First-principles data

CsNaMgPb in Ama2, no. 40, uniaxial strain ∥ [001]: +1.5%, transverse dimensions constant; GGA-PBEsol (remark: doubtful: the average over energy may be far from the value at the Fermi level itself, and can even change the other way); density of states within about 0.2 eV of the Fermi level 0.399 states/eV per atom
V₃Al₂ in P4/mbm, no. 127, pressurized to 10 GPa; r²SCAN; density of states within about 0.2 eV of the Fermi level 0.472 states/eV per atom
Pt₃Ag₇ in C2/m, no. 12; r2SCAN+SOC; density of states within about 0.2 eV of the Fermi level 0.357 states/eV per atom
NbMo₂Te₆ in C2/m, no. 12; LDA (remark: doubtful); density of states within about 0.2 eV of the Fermi level 0.373 states/eV per atom
Sr₂Ag₂CuO₂Se₂ in I4/mmm, no. 139; HSE; density of states within about 0.2 eV of the Fermi level 0.121 states/eV per atom
Pt₃Cu₄ in R3m, no. 160, under biaxial strain of -1.5% in the (10-10) plane; r²SCAN; density of states within about 0.2 eV of the Fermi level 0.467 states/eV per atom; energy relative to the unstrained cell 6.967 meV/atom; mean in-plane stress, positive in tension -5.490 GPa
2H-tantalum(IV) sulfide, uniaxially strained by +1.2% along [1-100]; HSE06+D3(BJ); density of states within about 0.2 eV of the Fermi level 0.607 states/eV per atom; energy relative to the unstrained cell 1.706 meV/atom; uniaxial stress, positive in tension 2.474 GPa
La₅InSe₄ in I4/m, no. 87; vdW-DF-C09; density of states within about 0.2 eV of the Fermi level 0.490 states/eV per atom